First-principles data

crystal & space group & system & method & lattice constant a [Å] & lattice constant c [Å] & density [g/cm³] & mean distance to the nearest neighbour [Å] & shortest distance from Pb to its first shell of neighbours [Å] & longest distance from Pb to its first shell of neighbours [Å] \\
\hline
lead tin selenide Pb$_2$SnSe$_3$ & P$\bar{3}$m1 & at 2 GPa & DFT (PBE) & 4.303 & 10.55 & 7.560 & 3.032 & 3.062 & 3.067 \\